Compound	Symmetry	Theory	Remark	ΔHf [eV atom⁻¹]
Ga3AlP2Sb2	P3m1, No. 156	GGA-PBEsol	-	-0.18
RhPt2Pd	P4/mmm	RPA@PBEsol	doubtful: it includes the strain energy of another functional's geometry	-0.03
Zn2Cd2SeTe3	C2	MACE-MPA-0 (machine-learned potential)	-	-0.53
SrPdIn	P-6m2	r2SCAN+SOC	-	-0.63
Cd5SnS4Se2	P-3m1	r2SCAN+rVV10	-	-0.70
Ag2B	Immm, No. 71	HSE	-	0.93
LuYO3	P21/m, No. 11	DFT-LDA	-	-3.77
Si5Ge3	Cm	HSE	-	0.03